Crystal; Symmetry; Case; Theory; Result
Nb2GaC MAX phase; P63/mmc; -0.75% biaxial strain in the (0001) plane; DFT-PBEsol; "density of states within about 0.2 eV of the Fermi energy 0.419 states/eV per atom; energy relative to the unstrained structure 1.486 meV atom⁻¹; ⟨σ_∥⟩ (tension positive) -2.269 GPa"
CoNiW2Sb4; P-3m1; -; DFT (LDA); density of states within about 0.2 eV of the Fermi energy 0.449 states/eV per atom
heazlewoodite-type trinickel diselenide; -; -; HSE03; density of states within about 0.2 eV of the Fermi energy 0.352 states/eV per atom
tetragonal AuVTi2; P42/mmc; -; OFR2; density of states within about 0.2 eV of the Fermi energy 0.786 states/eV per atom
trigonal Ir2HfSc2; P-3m1; ε_[11-20] = +2.25%, uniaxial; HSE12s; "density of states within about 0.2 eV of the Fermi energy 0.556 states/eV per atom; energy relative to the unstrained structure 4.156 meV atom⁻¹; axial stress under uniaxial loading (tensile positive) 2.962 GPa"
cubic IrRh3; Pm-3m; -; DFT-HSE06; "density of states within about 0.2 eV of the Fermi energy 0.882 states/eV per atom; mean carrier speed at the Fermi energy 6.542 10⁵ m/s"
tetragonal Pd2PtSc; P4/mmm; -; r²SCAN+SOC; "density of states within about 0.2 eV of the Fermi energy 0.665 states/eV per atom; mean carrier speed at the Fermi energy 3.843 10⁵ m/s"
orthorhombic Au5Ti; Cmmm; -; DFT-HSE06; "density of states within about 0.2 eV of the Fermi energy 0.329 states/eV per atom; spin polarisation near the Fermi level 4.77 %; maximum spin magnetic moment on a single atom 0.961 Bohr magnetons"